Simulation summary

O2 Ti1 (C2/c, #15), cell parameters taken from GeO2 by PBE => average distance from each atom to its closest neighbor 1.813 Å, mean Ti-site bond distance (CN = 4) 1.815 Å